Crystal, Case, Theory, Remark, Result
Si(111) surface with each topmost Si atom bonded to one F atom, "etch step (*Si)2SiF2 + HCl(g) → (*Si)SiClF2 + *SiH (HCl breaking the Si-Si back bond; once the site has reacted with 1 F2), supercell cross-section 1.15 nm²", transition-state theory on rev-vdW-DF2//r2SCAN+rVV10, r2SCAN+rVV10 missed its lab check on barriers; an adsorbed atom starts beneath the surface, "log10 of the rate of crossing the barrier in s⁻¹ (from the gas at 1 Torr, per free site, 25 °C) -18.0; log10 of the rate of crossing the barrier in s⁻¹ (from the gas at 1 Torr, per free site, 250 °C) -9.2; log10 of the rate of crossing the barrier in s⁻¹ (from the gas at 1 Torr, per free site, 600 °C) -4.5; log10 of the rate constant of crossing the barrier in s⁻¹ (from the adsorbed state, 25 °C) -11.2"
m-ZrO2, "F_i-H_i pair, charge +1, C1 symmetry, atom: the defect's F, with 6 O and 3 Zr as neighbours", r2SCAN meta-GGA, -, "single-atom (Einstein) wavenumber (stiffest axis, with all other atoms held) 375 cm-1; single-atom (Einstein) wavenumber (middle axis, with all other atoms held) 358 cm-1; single-atom (Einstein) wavenumber (softest axis, with all other atoms held) 224 cm-1"
substitutional nitrogen impurity (N_O) in amorphous In-Ga-Zn-O of composition In:Ga:Zn = 2:1:3, "O site, pre-defect bonds 1.88/1.92 Å to Zn and 2.04 Å to In, EF = EC, vs. ½N2 and ½O2", HISS, "a learned potential made the glass; not checked against measurements, and a related check on crystals missed; a single hole may be bound too weakly; one site in one model", formation energy (charge 0) 4.58 eV
Ru(0001) with one Ru atom 2.1 Å below the surface replaced by I, -, rev-vdW-DF2, this method missed its lab check on pure metals, "substitution energy (I taken from gaseous HI minus ½ H2, Ru returned to solid Ru) 3.65 eV; segregation energy (from the like site 4.2 Å deep, negative if this site is favored) 0.08 eV"
oxygen vacancy in amorphous Ga2O3, "180-atom cell, configuration 5", HSE06 + transition-state theory with r2SCAN prefactors, a learned potential made the glass; not checked against measurements, "log10 of the defect's diffusivity in cm²/s (charge +2, at 100 °C) -27.8; log10 of the defect's diffusivity in cm²/s (charge +2, at 200 °C) -22.0; log10 of the defect's diffusivity in cm²/s (charge +2, at 300 °C) -18.2; log10 of the defect's diffusivity in cm²/s (charge +2, at 400 °C) -15.5"
"(Ca, Zr)-codoped w-GaN with Ca on 8.33% and Zr on 8.33% of cation sites", "zero stress, one Ga40Ca4Zr4N48 SQS supercell, coherent switching path through the planar layered-hexagonal structure", r2SCAN meta-GGA, the same calculation in r2SCAN+rVV10 missed its lab check; real films switch at far lower fields, intrinsic coercive field from the path's steepest slope (forward) 31.6 MV/cm; intrinsic coercive field from the path's steepest slope (backward) 28.4 MV/cm
"O-terminated TiN(111) (1 ML of O on the sites of the next N layer, with H on one third of the O atoms)", "N atom (bonded to 3 Ti of the surface) of adsorbed atomic N, adsorption density 1.08 nm⁻²", PBEsol ΔSCF on r2SCAN+rVV10 geometries, "its lab check passed, but had no case like this; an idealized termination; a bond of the surface opens", "core-level N 1s binding energy (from the Fermi level, calibrated to one measured line) 396.18 eV; core-level N 1s binding-energy shift (relative to the substrate's own line) -1.25 eV"
solid C22H49N3Si3 (SMILES C[Si](C)(C)N(C(=NC1CCCCC1)N([Si](C)(C)C)[Si](C)(C)C)C1CCCCC1), P-1 molecular crystal with 2 formula units in the primitive unit cell, rev-vdW-DF2, -, density 1.097 g/cm³; lowest optical phonon wavenumber at Γ 23 cm-1